Simulation summary

compound  space group  system  functional  result
monoclinic Mn-Ag-Au-Cu compound MnAg7AuCu2  Cm  -  r2SCAN meta-GGA  electronic DOS in a window of about ±0.4 eV centered on the Fermi energy 0.285 states/eV per atom; spin polarisation near the Fermi level -8.31 %; max. atomic spin moment m_s 4.392 μ_B; mixing energy relative to MnAu8Cu2 and MnAg8Cu2 in the C2/m structure -17.15 meV atom⁻¹
tetragonal Sc-Mo-Ga compound Sc2MoGa5  I4mm  Zr-on-Sc substitution (Zr_Sc), sublattice concentration 1/8  DFT (PBEsol)  electronic DOS in a window of about ±0.4 eV centered on the Fermi energy 0.430 states/eV per atom
tetragonal Hf4Mn2Ir4NiPtAl4  I-42m  -  vdW-DF3-opt1  electronic DOS in a window of about ±0.4 eV centered on the Fermi energy 0.475 states/eV per atom; mixing energy relative to Hf2MnIr2NiAl2 and Hf2MnIr2PtAl2 in the P-4m2 structure 0.108 meV atom⁻¹
Sc2NbSi2  P4/mbm  Zr substituting for Sc, 1 in 12  r2SCAN meta-GGA  electronic DOS in a window of about ±0.4 eV centered on the Fermi energy 0.731 states/eV per atom